According to DFT-r2SCAN, a two-dimensional crystal of ScAsSe$_{2}$Te (remark: doubtful) has an E$_{vac}$ − E$_{CBM}$ of 4.3 eV.

According to r²SCAN+rVV10, In$_{2}$Ag$_{2}$SeTe$_{3}$ (space group Amm2, #38) has a computed band gap of 0.0 eV.